## bare (-111) surface of monoclinic ZrO2, surface Zr atom (bonded to 6 O and H, and to C of the adsorbate; 1.5 Å below the adsorbate-free surface's top heavy atom) beside intact adsorbed Zr(NEtMe)4, surface concentration Γ = 0.75 nm⁻²
r²SCAN ΔSCF on r²SCAN+rVV10 geometries results
remark: its lab check passed, but had no case like this; less sure, as electrons probably drifted into a level that the hole pulls down; less sure for a transition metal in a compound
core-level Zr 3d5/2 binding-energy shift (relative to the substrate's own line): -0.09 eV
final-state (screening) part of the Zr 3d5/2 shift (relative to the substrate's own line): -0.05 eV